Calculated properties

| Formula | Space group | Functional | Mean distance from the Al site to its 2 nearest neighbours [Å] |
|---|---|---|---|
| AlAgB4C4 | P2/m | PBE | 2.092 |
| AlGa3Sc4N8 | Pm | PBE | 1.915 |